DFT results

When a W atom (bonded to 4 N, and to O of the surface) of intact adsorbed W(NtBu)2(NMe2)2 on OH-terminated amorphous Al₂O₃ (7.2 OH nm⁻²) (adsorbate coverage of 0.45 per nm²) is calculated with r2SCAN ΔSCF on r2SCAN+rVV10 geometries (remark: not checked against measurements; one small patch, and a learned potential made the glass; the surface is metastable, as it has a lower form; at best metastable, as a reacted form is lower; less sure for a transition metal in a compound), the core-level W 4f7/2 binding-energy shift (relative to W bonded to 4 N in gaseous W(NtBu)2(NMe2)2) is 0.49 eV, the initial-state part of the W 4f7/2 shift (relative to W bonded to 4 N in gaseous W(NtBu)2(NMe2)2) is 1.14 eV and the final-state (screening) part of the W 4f7/2 shift (relative to W bonded to 4 N in gaseous W(NtBu)2(NMe2)2) is -0.65 eV.
When atomic oxygen incorporated interstitially just below the Al-terminated (100) facet of NiAl (1.5 × 10¹⁴ O atoms/cm², most stable position in the 2.15–4.3 Å depth range) is calculated with rev-vdW-DF2, the Δr_max (host atoms) is 0.49 angstrom and the energy cost of distorting the host lattice is 1.39 eV.
We ran HSE06 on r2SCAN+rVV10 geometries on a (100) superlattice of anatase TiO2 and HfO2 (2 and 2 cation planes in turn, stress-free, space group Pmna) (remark: not checked against measurements; functionals give different space groups) and found that its theoretical E_gap is 4.36 eV.
When Si₂Cl₆ adsorbed on the clean Ti(0001) surface (undissociated, 0.84 molecules/nm²) is calculated with r2SCAN+rVV10 (remark: the slab's magnetism is unchecked; the slab's magnetism is probably much exaggerated; at best metastable, as a reacted form is lower in r2SCAN+rVV10), the adsorption-induced work function change is -0.62 eV and the modulus of the adsorbate's Hirshfeld-projected spin magnetic moment is 0.50 μ_B.
When the reaction Si-O + NH3 → Si-NH2 + H-O of one molecule with one Si-O bond in borosilicate glass (BSG) with 4 B atoms per 15 Si atoms (Si₃₀B₈O₇₂ cell) (a single typical 1.61 Å bond between the attacked Si (bound to 4 O) and the leaving O (bound to 2 Si, bond angle 144°)) is calculated with r2SCAN on r2SCAN+rVV10 geometries (remark: barely checked against measurements; the glass is a bond-switching model; probably about 0.2 eV too low, to judge by coupled cluster on molecules), the energy of the activated complex relative to the free gas and the bare glass is 1.79 eV and the activation barrier ΔE‡ referenced to the molecule's most stable precursor state at the bond is 1.99 eV.
We ran RPBE on r2SCAN geometries on the recoil ejection of Mo from the surface of (110) surface of molybdenum, initially bare, with 3.6 nitrogen atoms added per square nanometer (0 K, 0.84 nm² cell, Mo kicked outward along the normal, 10 Mo-Mo and 1 Mo-N bonds to the surface, 1.08 Å below the topmost atom) (remark: the same calculation in r2SCAN missed its lab check on differences between elements' cohesive energies) and found that its neutral Mo removal energy at frozen geometry is 8.31 eV.
We ran r2SCAN+rVV10 on a bilayer of boron phosphide on MoSSe (Se-Mo-S from the bottom) sliding from AbA Ba to AbA Cb stacking (stacking listed bottom to top, anions in uppercase, layers strained to a common in-plane lattice constant) (remark: not checked against measurements) and found that its a is 3.216 angstrom, its ε_biax of the MoSSe (Se-Mo-S from the bottom) layer is -0.62 %, its magnitude of the vacuum-level difference across a freestanding MoSSe layer on this lattice is 0.747 V, its biaxial strain of the boron phosphide layer is 0.53 %, its change in the electrostatic potential offset (upper vacuum plateau minus lower) is 141.7 mV and its switchable out-of-plane polarization P_2D (half the absolute change in dipole per area) is 0.627 pC/m.
When an O atom (bonded to 3 Ga; 2.89 Å from the defect) at an O vacancy (charge 0; the missing O was bonded to 3 Ga; nearest metals Ga at 1.5 Å, Ga at 1.6 Å, Ga at 2.1 Å, Ga at 3.6 Å and Ga at 3.7 Å) in amorphous Ga-Zn-O with Ga:Zn = 5:1 is calculated with HSE06 on r2SCAN geometries (remark: such values missed their lab check; a learned potential made the glass), the NQCC C_Q for ¹⁷O is 5.26 MHz.